Calculated properties

DD-PBE0 on HSE06 geometries predicts that a vacancy–Ca defect pair (V_O–Ca_Ga) in β-gallium sesquioxide (charge +3, spin 1, on the Ga site with 4 O at a mean 1.84 Å and the O site with 3 Ga at a mean 1.91 Å, about C1 symmetry, nucleus: Ga with 4 O at 1.81 to 1.91 Å, 1.91 Å from the atom with the most spin, mean of 2 alike) (remark: the isotropic part lacks core polarization) has an isotropic ⁶⁹Ga hyperfine coupling a of -36.9 MHz and an axial ⁶⁹Ga hyperfine coupling b (A∥ = a + 2b) of -0.58 MHz. r2SCAN on HSE06 geometries predicts that a F–Ca defect pair (F_N–Ca_Ga) in wurtzite gallium mononitride (charge 0, spin 1/2, about C1 symmetry, nucleus: Ga with 3 N at 1.96 Å, with the most spin) (remark: this charge is never the stable one; the isotropic part lacks core polarization; in a test radical the isotropic part was over 25% off the all-electron value) has an isotropic ⁶⁹Ga hyperfine coupling a of 2154 MHz and an axial ⁶⁹Ga hyperfine coupling b (A∥ = a + 2b) of 97.5 MHz.